Mo(110) (bare) against a-Si3N4 terminated by NH2 at 4.3 per nm² and NH at 4.3 per nm², initial uptake of MoOF4 after the inhibitor bis(dimethylamino)dimethylsilane (100 Pa; a full layer wherever it stays), precursor at 10 Pa / transition-state theory on r2SCAN+rVV10 (no better than guessing on published processes) (remark: this method missed its lab check on sticking probabilities; first steps on ideal surfaces, not a film's selectivity; one patch of a glass that a learned potential made; the slab has a lower form; this approach missed its lab check on selectivity; uptake on Mo(110) is rough) / log10[uptake rate on Mo(110) / uptake rate on Si3N4] at 250 °C 0.0 / log10[uptake rate on Mo(110) / uptake rate on Si3N4] at 400 °C 0.0 / log10[uptake rate on Mo(110) / uptake rate on Si3N4] at 550 °C 0.1